PBEsol gives Hf1 Ni1 Ru2 Zr2 [I4mm] (remark: doubtful: the cell and its end members may not have kept one structure) a ΔE_mix vs. P4/mmm HfZr₂Ru₃ and P4/mmm HfZr₂Ni₃ of 28.60 meV per atom.